When TaVAl₂ [P4/mmm] is calculated with r2SCAN, the absorptive part of the interband relative permittivity at 0.5 eV is 94, the absorptive part of the interband relative permittivity at 0.75 eV is 61, the absorptive part of the interband relative permittivity at 1 eV is 46, the absorptive part of the interband relative permittivity at 1.25 eV is 38, the absorptive part of the interband relative permittivity at 1.5 eV is 31 and the absorptive part of the interband relative permittivity at 2 eV is 18.
We ran r2SCAN on AgIn₄Sn₄ [I4̄2m] and found that its absorptive part of the interband relative permittivity at 0.5 eV is 100, its absorptive part of the interband relative permittivity at 0.75 eV is 82, its absorptive part of the interband relative permittivity at 1 eV is 50, its absorptive part of the interband relative permittivity at 1.25 eV is 44, its absorptive part of the interband relative permittivity at 1.5 eV is 49 and its absorptive part of the interband relative permittivity at 2 eV is 19.
When BaAg2Al2 [I4/mmm] is calculated with r2SCAN, the absorptive part of the interband relative permittivity at 3 eV is 7.5 and the absorptive part of the interband relative permittivity at 5 eV is 3.8.
When CaPd2PtB [P4/mmm] is calculated with r2SCAN, the absorptive part of the interband relative permittivity at 3 eV is 8.0 and the absorptive part of the interband relative permittivity at 5 eV is 4.1.